DFT results

Q: What does r2SCAN+rVV10 give for a free-standing (111) film of 5 cation layers cut from non-polar orthorhombic (Pbcn) HfO2 (indexed on a 4.9 × 5.7 × 5.2 Å cell, at -3% biaxial strain, bare) (remark: not checked against measurements; it may have no barrier to the lower form; only metastable)?
A: The interlayer spacing between cation layers 1 and 2 (numbered from the surface with the higher vacuum level) is 3.185 Å, the interlayer spacing between cation layers 2 and 3 (numbered from the surface with the higher vacuum level) is 3.032 Å, the interlayer spacing between cation layers 3 and 4 (numbered from the surface with the higher vacuum level) is 2.964 Å and the interlayer spacing between cation layers 4 and 5 (numbered from the surface with the higher vacuum level) is 2.922 Å.